Compound & Space group & Method & Mean velocity of electrons over their first 50 nm at 300 kV/cm [10⁷ cm/s] & Drift velocity of electrons at 300 kV/cm [10⁷ cm/s] \\
\hline
Bi$_{2}$O$_{2}$ICl & P4mm & ensemble Monte Carlo (on r2SCAN's valleys corrected by HSE06) & 1.31 & 1.10 \\